DFT results

At the one-shot HSE06 on r²SCAN+rVV10 orbitals and geometries level, an m-ZrO2 (-101) slab in vacuum (P21/c, 8 cation layers) (3 NH3(ads) per side per cell, cell area 35 Å²) (remark: not checked against measurements; the lowest empty level may be a vacuum state; some molecules are loosely bound and turn easily; sensitive to the arrangement of H; the k-mesh can miss a band edge) shows an electron affinity (EA) at the higher-vacuum-level face of 1.11 eV, an E_vac − E_CBM on the side where the vacuum level is lower of 0.63 eV and a calculated bandgap energy (counting any surface states) of 4.3 eV.

At the HSE06 on r²SCAN+rVV10 geometries level, a freestanding (001)-oriented Hf0.5Zr0.5O2 thin film 6 cation layers thick, cut from the ferroelectric orthorhombic Pca2_1 phase ([001] polar axis, Hf and Zr on alternating atomic planes, adsorption of 3 H2O per face plus transfer of 1 H⁺ from the positive to the negative face in each 26 Å² cell) (remark: not checked against measurements; some molecules are loosely bound and turn easily; sensitive to the arrangement of H; the k-mesh can miss a band edge) shows an electron affinity from the bulk CBM at the positive polar surface of 1.42 eV and an electron affinity of the P− face measured from the bulk EC of 0.36 eV.